{"formula": "GaAg5Pd2", "sg": "Pbam, no. 55", "xc": "DFT (r2SCAN)", "absorptive part of the interband relative permittivity at 3 eV": 7.4, "absorptive part of the interband relative permittivity at 5 eV": 5.1}